DFT results

[GGA-PBEsol] trigonal MgZn2O3 in P3m1, -2% biaxial strain in the (0001) plane: (0001) out-of-plane strain = 2.055 %
[GGA-PBEsol] hexagonal TbCuIn in P-62m, -1.5% biaxial strain in the (0001) plane: (0001) out-of-plane strain = 1.946 %
[GGA-PBEsol] WC-type niobium(III) nitride, +2.25% biaxial strain in the (0001) plane: (0001) out-of-plane strain = -0.764 %
[GGA-PBE] hexagonal Tl3ClBr2 in P-6m2, +1.2% biaxial strain in the (0001) plane: (0001) out-of-plane strain = -1.051 %